{"formula": "4H-SiC", "sg": "P63mc", "case": "Ni on Si's site, 4H polytype, hexagonal (h) Si site, charge -2, 2 unpaired electrons, no free-carrier scattering, 1e20 defects/cm³, averaged over directions", "xc": "HSE06 (partly with r2SCAN force constants) + T-matrix and Boltzmann transport", "remark": "the same calculation in r2SCAN missed its lab check on dopants that give free carriers; the defect's scattering is probably a little low; leaves out scattering by the defect's spin or reorientation; from a small supercell, whose images affect the defect strongly", "relative lowering of the 300 K lattice thermal conductivity [%]": 62, "excess thermal resistivity at 300 K [m K/kW]": 3.4}
{"formula": "wurtzite ZnO", "sg": "P63mc", "case": "Pt on Zn's site, charge -1, 1 unpaired electron, Pt relaxed off the site, no free-carrier scattering, 1e20 defects/cm³, averaged over directions", "xc": "HSE06 (partly with r2SCAN force constants) + T-matrix and Boltzmann transport", "remark": "the same calculation in r2SCAN missed its lab check on dopants that give free carriers; the defect's scattering is probably a little low; leaves out scattering by the defect's spin or reorientation", "relative lowering of the 300 K lattice thermal conductivity [%]": 57, "excess thermal resistivity at 300 K [m K/kW]": 24}
{"formula": "corundum (Al₂O₃)", "case": "substitutional Zr on the Al site (Zr_Al), neutral spin-1/2 defects at 1×10²⁰ cm⁻³, direction-averaged", "xc": "HSE06 (partly with r2SCAN force constants) + T-matrix and Boltzmann transport", "remark": "the same calculation in r2SCAN missed its lab check; leaves out scattering by the defect's spin or reorientation", "relative lowering of the 300 K lattice thermal conductivity [%]": 30, "excess thermal resistivity at 300 K [m K/kW]": 11}